Within hybrid DFT (HSE06), a rhodium substitutional on gallium in GaAs (charge-state-specific ground-state geometry) (remark: the spin is unsure) is found to have a lowest principal value of the elastic dipole (positive if it expands the crystal) (charge 0) of -5.0 eV, a middle principal value of the elastic dipole (positive if it expands the crystal) (charge 0) of 0.5 eV and a highest principal value of the elastic dipole (positive if it expands the crystal) (charge 0) of 0.5 eV. Within DFT-PBEsol, the ledge along [0$\bar{1}$1] characteristic of vicinal planes tilted towards (100) from the (211) face of W [#229] (W atom coordinated by 7 atoms within 3.28 Å, non-reconstructed (12 5 5) vicinal with single-height steps separating terraces of width 15.5 Å) is found to have an outward displacement from the bulk site (normal to the vicinal surface) of -0.22 Å, a mean change in its bond lengths from the bulk of -3.5 % and a centre of its occupied d states (relative to the Fermi level) of -2.13 eV.